Within r2SCAN+U, LiNi2TiSi2O8 (No. 7) is found to have a net magnetization of 0.00 μB/atom.
Pb8Fe2O11 (P4/nnc) was studied in DFT (r2SCAN), where its net magnetization equals 0.00 μB/atom.
Within DFT (r2SCAN), Li4BaSrCaSi2N6 (No. 5) is found to have a net magnetization of 0.00 μB/atom.
Within DFT (r2SCAN), AcTa2Ru3 (No. 123) is found to have a net magnetization of 0.00 μB/atom.
Within HSE06+D3, Rb3Mg2ZnAs3 (No. 59) is found to have a net magnetization of 0.00 μB/atom.
Within DFT (r2SCAN), AuAl (No. 14) is found to have a net magnetization of 0.00 μB/atom.
Within DFT (r2SCAN), CoGa2Al (Cmcm) is found to have a net magnetization of 0.00 μB/atom.
Rb4Fe16GeTe19 (No. 5) was studied in DFT (r2SCAN), where its net magnetization equals 0.00 μB/atom.
Within DFT (r2SCAN), LiAs (P3221) is found to have a net magnetization of 0.00 μB/atom.
Within DFT (r2SCAN), Zr2AlSi2 (P4/mbm) is found to have a net magnetization of 0.00 μB/atom.
Within DFT (r2SCAN), LaFeSi (No. 129) is found to have a net magnetization of 0.00 μB/atom.
In2(TeO3)3 (No. 176) was studied in DFT-PBEsol, where its net magnetization equals 0.00 μB/atom.
CaPuO4 (No. 166) was studied in DFT-PBEsol (remark: the magnetic order is undecided), where its net magnetization equals 0.33 μB/atom.
Within DFT (r2SCAN), MnFe4Al (No. 51) is found to have a net magnetization of 0.00 μB/atom.
MgNiF6 (No. 148) was studied in r2SCAN+rVV10, where its net magnetization equals 0.00 μB/atom.
Within r2SCAN+rVV10, Cs2C2O4 (No. 14) is found to have a net magnetization of 0.00 μB/atom.
Cs4MgS3 (No. 4) was studied in r2SCAN+rVV10, where its net magnetization equals 0.00 μB/atom.
Mg4SnGe11Se24 (No. 3) was studied in r2SCAN+rVV10, where its net magnetization equals 0.00 μB/atom.
Within DFT (r2SCAN), Hf2Ti10Mo4N15 (No. 139) is found to have a net magnetization of 0.00 μB/atom.
Sn4NbO6 (P21212) was studied in DFT (r2SCAN), where its net magnetization equals 0.00 μB/atom.
ordered PdTe1.5S0.5 (No. 194) was studied in r2SCAN+rVV10, where its net magnetization equals 0.00 μB/atom.
Within DFT (r2SCAN), MgSc4ZrN6 (C2/m) is found to have a net magnetization of 0.00 μB/atom.
TlAuS2 (No. 100) was studied in hybrid DFT (HSE06), where its net magnetization equals 0.00 μB/atom.
OsSi2 (No. 64) was studied in DFT (r2SCAN), where its net magnetization equals 0.00 μB/atom.
Hf2TiN3 (No. 164) was studied in DFT (r2SCAN), where its net magnetization equals 0.00 μB/atom.
CeThTi6O16 (No. 8) was studied in DFT (r2SCAN), where its net magnetization equals 0.00 μB/atom.
PtB (No. 194) was studied in DFT (r2SCAN), where its net magnetization equals 0.00 μB/atom.
Within DFT (r2SCAN), BaSrSn2Se3S (P21) is found to have a net magnetization of 0.00 μB/atom.
Within DFT (r2SCAN), LiAgCdGeS4 (No. 82) is found to have a net magnetization of 0.00 μB/atom.
Within DFT (r2SCAN), Pr3Os4Ge13 (No. 223) (remark: 4f moments left out) is found to have a net magnetization of 0.00 μB/atom.
Within DFT (r2SCAN), ordered Ni2Ge0.5Si0.5 (No. 11) is found to have a net magnetization of 0.00 μB/atom.
Na18Ca2Mg20RhBi19 (No. 75) was studied in r2SCAN+rVV10 (remark: the magnetic order is undecided), where its net magnetization equals 0.03 μB/atom.